ωB97X-D3(BJ) run on gas-phase abstraction Rh(cod)Cp + Br → Rh(cyclo[CH2CH2CHCHCH2CHCHCH])Cp + HBr, cod: 1,5-cyclooctadiene finished: C-H distance (reacting bond in the first reactant) = 1.10 Å, C-H Mayer bond order (reacting bond in the first reactant) = 0.93, Hirshfeld charge on the Rh in the first reactant = 0.35 e, Hirshfeld charge on the C at the reaction site in the first reactant = -0.08 e
PBEsol (partly with r2SCAN force constants) + T-matrix and Boltzmann transport run on 3C-carborundum [F-43m], Br_C center, +1 charge state, 1 × 10²⁰ defects per cm³, excluding phonon scattering by free carriers (remark: the same calculation in r2SCAN missed its lab check on dopants that give free carriers; the defect's scattering is probably a little low; may not be converged in the phonon mesh; from a small supercell, whose images affect the defect strongly) finished: lattice thermal conductivity at 200 K = 254 W/(m K), lattice thermal conductivity at 400 K = 146 W/(m K), lattice thermal conductivity at 600 K = 105 W/(m K)